hexagonal Sr-Li-Al compound SrLi2Al3 (space group P6/mmm, #191)
functional: HISS
remark: without LO-TO splitting
maximum zone-center phonon frequency (no LO-TO splitting): 435 cm^-1

orthorhombic Ta-Al-Sn compound TaAlSn (space group Imma, #74)
functional: PET-OMat-S (machine-learned potential)
elastic-constant Debye temperature T_D: 274.6 K